Computed values

1. bare (111)-oriented platinum surface, surface Pt atom (bonded to 9 Pt, and to N and Ti of the adsorbate; 0.2 Å above the adsorbate-free surface's top heavy atom; one of 2 alike) beside the adsorbed product of the step Ti(NMe2)4 → Ti(NMe2)3* + NMe2*, surface concentration Γ = 0.94 nm⁻²: RPBE ΔSCF on r²SCAN+rVV10 geometries (remark: its lab check passed, but had no case like this; the program warned about the relaxation's electronic state; the product may have lower forms) Pt 4f7/2 core-level binding energy (CLBE, Fermi-level reference, aligned to one measured peak) 71.36 eV, ΔEB(Pt 4f7/2) relative to the substrate line 0.30 eV